First-principles data

clean (100) surface of TiN, WCl5 adsorbed on a full inhibitor layer of acetic acid (bound by AcOH → C2H3O2* + ½ H2; 5.6 per nm²), 1.78 nm² cell / optB88-vdW//r²SCAN+rVV10 (remark: not checked against measurements; the adsorbed precursor is ionized, so this holds only at about one per cell) / molecular adsorption energy (negative if bound) -1.34 eV
Ta–H bond cleavage on electron attachment to gas-phase TaH giving H⁻ and neutral Ta / ωB97M-V//ωB97X-D3(BJ) (remark: not checked against measurements; a ground state's spin is unsure; an atom's spin-orbit lowering may be too small) / thermochemical threshold energy at 0 K 1.57 eV
F on O's site in amorphous In-Zn oxide (In:Zn = 2:1), at an O site originally bonded to Zn at 1.98 Å, In at 2.12 Å, In at 2.12 Å, In at 2.59 Å / HSE06 (relaxed in HSE06) (remark: a learned potential made the glass; not checked against measurements; one site in one model) / reaction energy of filling the O vacancy (negative if favourable) (from ½F2, charge 0 when empty and +1 when filled, Fermi level at the conduction band minimum) -5.82 eV / reaction energy of filling the O vacancy (negative if favourable) (from ½F2, charge +2 when empty and +1 when filled, Fermi level at the conduction band minimum) -4.31 eV
amorphous TiO2 with 4.1 OH per nm², reaction O-H* + RuCpEt(CO)2 → O-RuEt(CO)2* + CpH (RuCpEt(CO)2 = dicarbonyl(cyclopentadienyl)(ethyl)ruthenium), 1.46 nm² cell / r²SCAN+rVV10 (remark: this method missed its lab check on barriers; a higher saddle may lie on the way; one patch of a glass that a learned potential made) / activation barrier (from the adsorbed state) 1.26 eV / transition-state energy (relative to the separated reactants) 0.30 eV
surface reaction CH3C(C)CHC(CH2)CH3(ads) + O(ads) → CH3C(C)CHC(CH)CH3(ads) + OH(ads) on Ru(0001) / rev-vdW-DF2 / C-H distance in the transition state (breaking bond) 1.61 Å / H-O distance in the transition state (forming bond) 1.27 Å / magnitude of the transition state's imaginary frequency (rigid slab) 1494 cm-1 / net Bader charge on the adsorbate in the transition state -1.51 e / zero-point correction to the forward barrier -0.12 eV
gaseous BiI3, name: bismuth triiodide / ωB97M-V//ωB97X-D3(BJ) (remark: not checked against measurements; probably a little low, as the bonds to iodine come out too short) / vertical electron affinity 1.73 eV / anion vertical detachment energy 3.85 eV
gas-phase reaction S(NEtMe)2 → S(NHMe)(NEtMe) + C2H4 / r²SCAN-D4//PBE0-D3(BJ) (remark: not checked against measurements) / reaction enthalpy at 298 K 87.2 kJ/mol
surface reaction HCHO_ads → CH2_ads + O_ads on single-crystal Rh(211) / harmonic transition-state theory on RPBE//rev-vdW-DF2 / log10 of the forward rate constant in s⁻¹ (200 °C) -0.3 / log10 of the forward rate constant in s⁻¹ (300 °C) 2.0 / log10 of the forward rate constant in s⁻¹ (400 °C) 3.5 / log10 of the backward rate constant in s⁻¹ (300 °C, per site at unit coverages) -0.9 / log10 of the reaction probability per collision from the gas (300 °C) -7.8
Mo(110) (clean surface), reaction [C2H3N3]* + Mo(CO)6 → [C2H3N3]Mo(CO)5* + CO at a full inhibitor layer of 1,2,4-triazole (bound by triazole → C2H3N3*; 2.6 per nm²), 1.54 nm² cell / r²SCAN+rVV10 (remark: not checked against measurements; from a constrained structure, not a true saddle) / transition-state energy (relative to the separated reactants) 0.28 eV / activation barrier (from the adsorbed state) 0.91 eV
gas-phase oxidative-addition pathway from MoCl4 + H2O to MoH(OH)Cl4 / ωB97X-D3(BJ) / Hirshfeld charge on the Mo in the first reactant 0.61 e / O-H distance (reacting bond in the second reactant) 0.96 Å / O-H Mayer bond order (reacting bond in the second reactant) 1.00 / Hirshfeld charge on the O in the second reactant -0.33 e
Zn impurity at the fcc Cu Σ9 (221)[1-10] symmetric tilt GB, substituting for Cu, 5.21 solute atoms per nm² / PBEsol + Landauer transport (remark: the same calculation in r2SCAN missed its lab check on pure metals' clean boundaries; may not be converged) / specific resistance added to the clean boundary's 0.015 fΩ m² / specific resistance 0.262 fΩ m² / mean electron reflection probability 23.0 % / Landauer conductance per area 0.8780 ×10¹⁵ S/m²
Si(111), with one H on each top Si atom, etch step (*Si)3Si• + PF5(g) → (*Si)3SiF + PF4(g) (the dangling bond taking F from PF5), 1.15 nm² cell / r²SCAN+rVV10 / length of the new Si-F bond in the product 1.62 Å
interstitial O in a stack of amorphous HfO2 between TaN(001) electrodes, 1.9 Å from the electrode's outer plane at interface 2, 8.0×10¹³ per cm² / LAK (remark: one site in one model) / number of Bader electrons that the electrode gains from the defect -1.14 / Bader charge of the O atom -1.35 e
bare a-HfO2, reaction MoO2Cl2 → MoO2Cl* + Cl*, 1.19 nm² cell, gas at 10 Pa / transition-state theory on ωB97M-V//r²SCAN+rVV10 (remark: r2SCAN+rVV10 missed its lab check on sticking probabilities; no saddle was found; one patch of a glass that a learned potential made; the path is probably at a poor site; the product can fall back, so it assumes a further step that takes 1 s) / log10 of the net rate per site in s⁻¹, ignoring competing reactions (150 °C) -1.3 / log10 of the net rate per site in s⁻¹, ignoring competing reactions (250 °C) -0.9 / log10 of the net rate per site in s⁻¹, ignoring competing reactions (350 °C) -0.7 / log10 of the net rate per site in s⁻¹, ignoring competing reactions (450 °C) -0.5
SiO2 on Si(001) (model 2), Si atom (bonded to 1 H at 1.50 Å, 1 O at 1.74 Å and 3 Si at 2.39 to 2.50 Å; bonded to the added H; 0.8 Å into the Si from the interface) at interstitial H (charge -1; at the interface) in a stack / r²SCAN ΔSCF on HSE06 geometries (remark: atoms' shifts narrowly missed their lab check; one small model of the interface; the frozen core made Si's shifts 12% too large in test molecules) / core-level Si 2p binding-energy shift (relative to the same atom without the defect) -0.77 eV
Mg_Si defect in the topmost plane of the Si-terminated (111) surface of NiSi2 / rev-vdW-DF2 (remark: this method missed its lab check on pure metals) / substitution energy (Mg taken from solid Mg, Si returned to solid Si) -0.50 eV / segregation energy (from the like site 4.6 Å deep, negative if this site is favored) -0.12 eV
gaseous Ti(NH2)(NMe2)2⁺, cation of: amidobis(dimethylamido)titanium / ωB97M-V//ωB97X-D3(BJ) / ground-state spin multiplicity 1
interstitial O near the interface of amorphous HfO2 on amorphous InGaZnO4, 1.8 Å into the amorphous HfO2 from interface 1, bonded to 3 Hf at charge +2, bonded to 1 Ga + 2 Hf + 1 In at charge -2 / HSE (remark: one site in one model; the defect moves or rebonds away from this site; not converged with the cell's size; this method missed its lab check) / transition level above valence band of amorphous InGaZnO4 (+2/0) 1.59 eV / transition level below conduction band of amorphous InGaZnO4 (+2/0) 1.03 eV / transition level above valence band of amorphous HfO2 (+2/0) 1.28 eV / transition level below conduction band of amorphous HfO2 (+2/0) 4.27 eV
lone zinc adatom on suspended monolayer 1H-WS2 with one oxygen dopant replacing an S atom of the upper face / HSE06+rVV10 on r²SCAN+rVV10 geometries (remark: not checked against measurements) / barrier to pass through the sheet from where it lands (from above) 6.17 eV / barrier to pass through the sheet from where it lands (from below) 6.06 eV
C (space group Fd-3m), Si on C's site next to interstitial H, charge -1, C3v symmetry, atom: the defect's H, with 1 Si and 3 C as neighbours / r²SCAN / single-atom (Einstein) wavenumber (stiffest axis, with all other atoms held) 2725 cm-1 / single-atom (Einstein) wavenumber (middle axis, with all other atoms held) 1863 cm-1 / single-atom (Einstein) wavenumber (softest axis, with all other atoms held) 1851 cm-1
N on O's site in amorphous In-Ga-Zn oxide (In:Ga:Zn = 3:1:1), at an O site originally bonded to Ga at 1.83 Å, In at 2.07 Å, In at 2.20 Å, Fermi level at the conduction band minimum, against ½N2 and ½O2 / HSE06 (relaxed in HSE06) (remark: a learned potential made the glass; not checked against measurements, and a related check on crystals missed; one site in one model) / formation energy (charge +1) 5.11 eV / formation energy (charge 0) 4.48 eV / formation energy (charge -1) 4.28 eV
low-density amorphous InGaZnO4 (4.75 g/cm³), Ga atom (with a share of the trapped electrons; neighbours O at 1.86, 1.87 and 2.00 Å; nearest metal In at 2.77 Å; 1.63 Å from the defect) at an O vacancy (charge 0; the missing O was bonded to 1 In and 1 Ga; nearest metals In at 1.6 Å, Ga at 1.6 Å, In at 3.2 Å, Zn at 3.6 Å and Ga at 3.8 Å) / r²SCAN ΔSCF (remark: not checked against measurements; a learned potential made the glass) / core-level Ga 2p binding-energy shift (relative to its element's mean in the defect-free film) -0.09 eV
splitting of surface-bound MoCl into adsorbed molybdenum and chlorine atoms on Si-terminated Mo5Si3(110) / r²SCAN+rVV10//rev-vdW-DF2 (remark: this method puts whole depositions too far uphill) / reaction energy (each species adsorbed separately) 0.63 eV
an extra Al atom in amorphous LaAlO3, charge +3, Fermi level at mid-gap, mean over cells' lowest sites / HSE06 on r²SCAN geometries (remark: not checked against measurements; a learned potential made the glass) / solution energy (against a free Al atom) -7.12 eV
single potassium atom on free-standing graphene with a V2(555-777) defect, where it lands / r²SCAN+rVV10 / Bader charge of K 0.90 e / Hirshfeld moment of K 0.00 μB / net spin moment 0 μB / shortest K-C distance 2.93 Å
AlN (space group P63mc), slip by 1/3[-12-10] on (10-10), between atomic planes 1.78 Å apart, under 2% compressive biaxial strain in the plane / LDA on r²SCAN geometries (remark: not checked against measurements) / unstable stacking fault energy (relaxed only along the normal) 2247 mJ/m²
intermediate in the aqueous cleavage of the Si-H bond of Si(OSiH3)(SiH3)(OH)-H (a cluster model of silicon with oxygen) by HF2⁻, 3 further explicit waters, etchant at 1 mol/L, associative path; at this point: adduct / ωB97M-V/SMD//B3LYP-D4 / Si-H Wiberg bond order (bond to the leaving group) 0.84 / intrinsic atomic orbital charge on the central Si 1.27 e / intrinsic atomic orbital charge on the leaving H -0.22 e / Si-F Wiberg bond order (new bond) 0.41
substitutional Pd on the S site in a freestanding pentagonal PdS2 monolayer / r²SCAN+rVV10 (remark: such values missed their lab check) / transition level above valence band (0/-1) 1.70 eV / transition level below conduction band (0/-1) -0.26 eV / transition level relative to the vacuum level (0/-1) -4.05 eV
SiO2 (amorphous, 4.1 surface OH per nm²), Ta atom (in a molecule with no bond to the surface; bonded to 5 N) of intact adsorbed Ta(NMe2)5, coverage 0.69 per nm² / r²SCAN on r²SCAN+rVV10 geometries (remark: one small patch, and a learned potential made the glass; the surface is metastable, as it has a lower form; at best metastable, as a reacted form is lower) / Bader charge of Ta (ground state) 2.53 e / Bader charge of Ta (with the core hole, counting its charge) 2.23 e / adsorbate's gain of Bader electrons with the core hole (which overstates the charge transfer) 0.06
SiHFI⁺ + Cl + 2e⁻ channel in electron ionization of gaseous SiHFClI / r²SCAN-D4//ωB97X-D3(BJ) (remark: not checked against measurements) / thermochemical threshold energy at 0 K 12.49 eV
gaseous AsI⁺, doublet, cation of: arsenic monoiodide / ωB97X-D3(BJ) / As-I distance 2.341 Å
β-Ga2O3 film (C2/m phase, (100) orientation, free-standing, 6 cation layers), indexed on a 12.2 × 3.0 × 5.8 Å cell, 2×1 cell, with 2 × (O replaced by 2 F) on each face per 35 Å² cell / r²SCAN+rVV10 (remark: not checked against measurements) / change from the bulk in the spacing between cation layers 1 and 2 (counted from the surface, mean of both faces) 0.5 % / change from the bulk in the spacing between cation layers 2 and 3 (counted from the surface, mean of both faces) -0.2 % / change from the bulk in the spacing between cation layers 3 and 4 (counted from the surface, mean of both faces) 0.0 %